DFT results

Q: What does optB88-vdW//rev-vdW-DF2 give for the SiFI* → SiF* + I* step on the Si-terminated RhSi(011) slab (MnP prototype, axes b < a < c) (remark: not checked against measurements)?
A: The reaction energy with each species adsorbed separately is 0.08 eV.

Task: estimate the RPBE//rev-vdW-DF2 result for the decomposition of chemisorbed or physisorbed AlH2I to surface-bound AlH2 and I on Al/Ir-terminated IrAl(110) (remark: this method puts whole depositions too far uphill; a bond is so stretched that an adsorbate may be little more than its pieces).
Answer: reaction energy with each species adsorbed separately 0.27 eV

Task: estimate the HSE06-D3(BJ)//r²SCAN+rVV10 result for the reaction AcOH → OAc* + H* (by O-H scission; AcOH = acetic acid) on amorphous MoO3 with 4.1 OH per nm² (a model of molybdenum's native oxide) (1.46 nm² cell) (remark: not checked against measurements; one patch of a glass that a learned potential made).
Answer: reaction energy from the separated reactants to the adsorbed products -0.42 eV

Q: What does optB88-vdW//rev-vdW-DF2 give for the reaction CHNH2* → CNH2* + H* on Al/Sc-terminated Al3Sc(111) (remark: not checked against measurements)?
A: The reaction energy with each species adsorbed separately is 0.42 eV.

Q: What does RPBE//rev-vdW-DF2 give for I atom transfer from adsorbed SiIN(CH3)2 to the Si-terminated TaSi2(10-12) surface, leaving SiN(CH3)2* (remark: not checked against measurements; the surface itself rearranges)?
A: The reaction energy with each species adsorbed separately is -0.36 eV.

Task: estimate the r²SCAN+rVV10//rev-vdW-DF2 result for the reaction MoO2(CH3)I* → MoO2I* + CH3* on Mo(110) (remark: this method puts whole depositions too far uphill; a bond is so stretched that an adsorbate may be little more than its pieces).
Answer: reaction energy with each species adsorbed separately -0.60 eV

Q: What does rev-vdW-DF2//r²SCAN+rVV10 give for the etch step *NbF3 + *F → NbF4(g) (the Nb is an adatom, and takes F from the terrace) on (110) surface of niobium carrying 3.3 F per nm² on the terrace (simulation cell with a 1.23 nm² cross-section parallel to the surface) (remark: not checked against measurements; the initial surface has a lower form)?
A: The ΔEr to the lowest-energy adsorbed product found is -0.19 eV.

Task: estimate the RPBE//r²SCAN+rVV10 result for the reaction SiH(NMe2)3 → Si(NMe2)3* + H* (SiH(NMe2)3 = tris(dimethylamino)silane) on bare W(110) (1.13 nm² cell) (remark: not checked against measurements).
Answer: reaction energy from the separated reactants to the adsorbed products -0.99 eV

Task: estimate the r²SCAN+rVV10//rev-vdW-DF2 result for the reaction CHCO* → CHC* + O* on Ru(10-15) (remark: not checked against measurements).
Answer: reaction energy with each species adsorbed separately -1.32 eV

Task: estimate the RPBE//rev-vdW-DF2 result for the surface reaction N2H4(ads) → 2 NH2(ads) on Rh(111) with NH preadsorbed at a coverage of 7.9 nm⁻² (1.01 nm² of surface per periodic cell) (remark: not checked against measurements; the layer rearranges into a higher form than its reference, and a lower one may exist).
Answer: reaction energy with each species adsorbed separately 0.14 eV

Q: What does r²SCAN+rVV10//rev-vdW-DF2 give for the reaction CCCC* → 2 C2* on Si-terminated C54-TiSi2(111) (remark: not checked against measurements; the surface itself rearranges)?
A: The reaction energy with each species adsorbed separately is 0.21 eV.

Q: What does rev-vdW-DF2//r²SCAN+rVV10 give for the reaction [C2H3O2]* + Mo(C6H6)2 → [C2H3O2]Mo(C6H6)* + C6H6 at a full inhibitor layer of acetic acid (bound by AcOH → C2H3O2* + ½ H2; 5.6 per nm²) on bare TiN(100) (1.78 nm² cell) (remark: not checked against measurements; a structure isn't fully relaxed)?
A: The reaction energy from the separated reactants to the adsorbed products is 1.70 eV and the overall reaction energy, separated reactants to separated products is 2.11 eV.

Task: estimate the r²SCAN+rVV10 result for the reaction Ge (adatom) + Si (top layer) → Ge (top layer) + Si (adatom) (an adatom's exchange into the top layer) on clean (2×1)-reconstructed Si0.5Ge0.5(001) under −2.0% epitaxial strain, matched to Si (cell cross-section 2.36 nm² parallel to the surface) (remark: not checked against measurements; one random arrangement of the alloy).
Answer: energy of reaction 0.28 eV

Task: estimate the optB88-vdW//rev-vdW-DF2 result for the dissociation of adsorbed CH3Cl to adsorbed CH3 and Cl on Sc/Si-terminated ScSi(010) (unit cell with c < a < b) (remark: not checked against measurements; the program warned about an electronic state).
Answer: reaction energy with each species adsorbed separately -2.75 eV

Q: What does ωB97M-V//r²SCAN+rVV10 give for the reaction N-H* + Mo(MeCp)(CO)2(NO) → N-Mo(CO)2(NO)* + MeCpH (Mo(MeCp)(CO)2(NO) = dicarbonyl(methylcyclopentadienyl)(nitrosyl)molybdenum) on (3 NH2 + 1 NH3) per 4 top Al atoms on AlN(0001) (cell footprint 1.00 nm²) (remark: not checked against measurements; the gaseous product is hardly bound there; the polar slab has an unscreened field)?
A: The reaction energy from the separated reactants to the adsorbed products is 2.08 eV.

Task: estimate the r²SCAN+rVV10//rev-vdW-DF2 result for the reaction Ta(CH3NCH2)(N(CH3)2)* → Ta(N(CH3)2)* + CH3NCH2* on Al-terminated Al3Ta(110) (remark: this method puts whole depositions too far uphill).
Answer: reaction energy with each species adsorbed separately 1.41 eV